Computed values

KYPt2Bi2 (Pmm2, orthorhombic) by PET-MAD-S 1.6 (machine-learned potential) -> atomic volume 27 A^3/atom
La2AuCuSe4 (Pma2, orthorhombic), -2.4% isotropic strain within the (001) plane by MACE-MPA-0 (machine-learned potential) -> atomic volume 25 A^3/atom
HfNbN2 (Imma, orthorhombic) by r²SCAN -> atomic volume 11 A^3/atom
MgSiN2 (R3m, rhombohedral) by GGA-PBE -> atomic volume 11 A^3/atom